| formula | space group | case | theory | remark | result |
|---|---|---|---|---|---|
| VIr3 | P63/mmc | - | PBEsol | - | resistivity from phonons at 300 K (in the basal plane) 13.44 μΩ cm; resistivity from phonons at 300 K (along c) 8.983 μΩ cm; electron-phonon coupling constant λ 0.238; electrons' mean free path at 300 K 13.17 nm |
| Ti2Nb2C3 | I4/mmm | same cell size and shape as Ti2W2C3 | PBEsol | - | resistivity from phonons at 300 K (in the basal plane) 21.70 μΩ cm; resistivity from phonons at 300 K (along c) 35.70 μΩ cm; electron-phonon coupling constant λ 0.471; electrons' mean free path at 300 K 4.499 nm |
| TiWC | P31m | - | r²SCAN | - | resistivity from phonons at 300 K (in the basal plane) 54.92 μΩ cm; resistivity from phonons at 300 K (along c) 78.65 μΩ cm; electron-phonon coupling constant λ 0.384; electrons' mean free path at 300 K 4.102 nm |
| Ti3C2 | R-3c | - | r²SCAN | - | resistivity from phonons at 300 K (in the basal plane) 56.00 μΩ cm; resistivity from phonons at 300 K (along c) 85.31 μΩ cm; electron-phonon coupling constant λ 0.512; electrons' mean free path at 300 K 2.862 nm |
| V3Cu4 | P6/mmm | - | r²SCAN | - | resistivity from phonons at 300 K (in the basal plane) 39.58 μΩ cm; resistivity from phonons at 300 K (along c) 55.58 μΩ cm; electron-phonon coupling constant λ 1.007; electrons' mean free path at 300 K 3.259 nm |
| TaNb3C3 | R3m | - | r²SCAN | doubtful | resistivity from phonons at 300 K (in the basal plane) 81.33 μΩ cm; resistivity from phonons at 300 K (along c) 129.5 μΩ cm; electron-phonon coupling constant λ 0.468; electrons' mean free path at 300 K 5.389 nm |
| CuRh3 | I4/mmm | same cell size and shape as IrRh3 | PBEsol | - | resistivity from phonons at 300 K (in the basal plane) 11.57 μΩ cm; resistivity from phonons at 300 K (along c) 31.58 μΩ cm; electron-phonon coupling constant λ 0.385; electrons' mean free path at 300 K 5.211 nm |
| Hf3ZrMo2N6 | P-6m2 | - | r²SCAN | doubtful | resistivity from phonons at 300 K (in the basal plane) 194.2 μΩ cm; resistivity from phonons at 300 K (along c) 218.7 μΩ cm; electron-phonon coupling constant λ 1.623; electrons' mean free path at 300 K 1.284 nm |
| HfIn2 | P4/mmm | - | PBEsol | doubtful: two programs disagree under PBEsol | resistivity from phonons at 300 K (in the basal plane) 13.40 μΩ cm |
| Ag3In | P63/mmc | same cell size and shape as Pd3In | r²SCAN | - | resistivity from phonons at 300 K (in the basal plane) 4.144 μΩ cm; resistivity from phonons at 300 K (along c) 2.994 μΩ cm; electron-phonon coupling constant λ 0.219; electrons' mean free path at 300 K 26.66 nm |
| Pt2Ge | P-62m | same cell size and shape as Ni2Ge | r²SCAN | - | resistivity from phonons at 300 K (in the basal plane) 12.77 μΩ cm; resistivity from phonons at 300 K (along c) 6.255 μΩ cm; electron-phonon coupling constant λ 0.200; electrons' mean free path at 300 K 20.17 nm |
| Ta2Nb3HfC6 | P3m1 | on the lattice of Ta2Nb3VC6 | r²SCAN | - | resistivity from phonons at 300 K (in the basal plane) 21.92 μΩ cm; resistivity from phonons at 300 K (along c) 25.13 μΩ cm; electron-phonon coupling constant λ 0.730; electrons' mean free path at 300 K 4.476 nm |
| LaInAlGe2 | P3m1 | same cell size and shape as SrInAlGe2 | PBEsol | - | resistivity from phonons at 300 K (in the basal plane) 39.16 μΩ cm; resistivity from phonons at 300 K (along c) 85.40 μΩ cm; electron-phonon coupling constant λ 0.602; electrons' mean free path at 300 K 4.028 nm |
| Ca4SbAs | P4/mmm | - | r²SCAN | - | resistivity from phonons at 300 K (in the basal plane) 32.20 μΩ cm; resistivity from phonons at 300 K (along c) 28.47 μΩ cm; electron-phonon coupling constant λ 0.234; electrons' mean free path at 300 K 9.032 nm |
| TiNbGaC | P-6m2 | - | r²SCAN | - | resistivity from phonons at 300 K (in the basal plane) 26.75 μΩ cm; resistivity from phonons at 300 K (along c) 46.20 μΩ cm; electron-phonon coupling constant λ 0.250; electrons' mean free path at 300 K 7.712 nm |
| InGeGaTe3 | P3m1 | - | r²SCAN | - | resistivity from phonons at 300 K (in the basal plane) 73.07 μΩ cm; resistivity from phonons at 300 K (along c) 64.27 μΩ cm; electron-phonon coupling constant λ 0.653; electrons' mean free path at 300 K 4.351 nm |
| NiPd4Al5 | P4/mmm | same cell size and shape as NiCu4Al5 | PBEsol | - | resistivity from phonons at 300 K (in the basal plane) 5.862 μΩ cm; resistivity from phonons at 300 K (along c) 7.565 μΩ cm; electron-phonon coupling constant λ 0.340; electrons' mean free path at 300 K 17.36 nm |
| AgHfZn4 | P6/mmm | on the lattice of MgHfZn4 | PBEsol | - | resistivity from phonons at 300 K (in the basal plane) 27.20 μΩ cm; resistivity from phonons at 300 K (along c) 15.08 μΩ cm; electron-phonon coupling constant λ 0.522; electrons' mean free path at 300 K 6.011 nm |
| Nb2Ta4Mo3 | P-3m1 | - | r²SCAN | - | resistivity from phonons at 300 K (in the basal plane) 11.87 μΩ cm; resistivity from phonons at 300 K (along c) 14.76 μΩ cm; electron-phonon coupling constant λ 0.560; electrons' mean free path at 300 K 5.962 nm |
| PtAuIn2 | P-3m1 | - | r²SCAN | - | resistivity from phonons at 300 K (in the basal plane) 6.250 μΩ cm; resistivity from phonons at 300 K (along c) 15.93 μΩ cm; electron-phonon coupling constant λ 0.394; electrons' mean free path at 300 K 14.67 nm |
| Mg3Rh2PdIn3 | P-62m | - | r²SCAN | - | resistivity from phonons at 300 K (in the basal plane) 14.58 μΩ cm; resistivity from phonons at 300 K (along c) 27.84 μΩ cm; electron-phonon coupling constant λ 0.348; electrons' mean free path at 300 K 9.071 nm |
| Hf2S | P-3m1 | - | r²SCAN | - | resistivity from phonons at 300 K (in the basal plane) 30.37 μΩ cm; resistivity from phonons at 300 K (along c) 14.95 μΩ cm; electron-phonon coupling constant λ 0.212; electrons' mean free path at 300 K 11.93 nm |
| Ti3ZnAl3Si2 | P-62m | - | r²SCAN | doubtful | resistivity from phonons at 300 K (in the basal plane) 117.3 μΩ cm; resistivity from phonons at 300 K (along c) 146.0 μΩ cm; electron-phonon coupling constant λ 0.543; electrons' mean free path at 300 K 2.741 nm |
| ScRhPt2 | P4/mmm | - | r²SCAN | - | resistivity from phonons at 300 K (in the basal plane) 12.18 μΩ cm; resistivity from phonons at 300 K (along c) 12.86 μΩ cm; electron-phonon coupling constant λ 0.363; electrons' mean free path at 300 K 7.418 nm |